Compound; Space group; Case; Theory; Remark; Result
CuZr; No. 8; (100)-plane biaxial strain: +2.4%; GGA-PBEsol; -; "electronic density of states near the Fermi level (within about 0.2 eV) 0.985 states/eV per atom; E(ε) − E(0) 5.778 meV per atom; average in-plane normal stress (+ tensile, − compressive) 2.471 GPa"
TaW; No. 10; -; GGA-PBEsol; -; average volume per atom 16.5 Å3/atom
V3ReS8; No. 187; P = 1.5 GPa; PBE+D3(BJ); -; magnetic moment per atom 0.15 μ_B/atom
Bi2TiAlO6; No. 87; P = 6 GPa; rSCAN; doubtful; electronic density of states near the Fermi level (within about 0.2 eV) 0.331 states/eV per atom